First-principles data

When Sn2Hg4Se3Te3 (space group Cm) is calculated with PBE, the DOS within ~0.4 eV of E$_F$ is 0.266 states/eV per atom.